Computed values

rhombohedral KAsF₆ [R3̄, no. 148], compare: mixture | RPBE against the same mixture | RPBE energy relative to the mixture of competing phases: -190 meV atom⁻¹
Ru₇B₃ [P6₃mc, no. 186], compare: mixture | RPBE against the same mixture | RPBE energy relative to the mixture of competing phases: 56 meV atom⁻¹